YLuB4C4 [P4/m] by PBEsol -> enthalpy of formation -0.47 eV per atom
MgSiSb2 [R3m] by optB88-vdW (remark: doubtful: it includes the strain energy of another functional's geometry) -> enthalpy of formation 0.07 eV per atom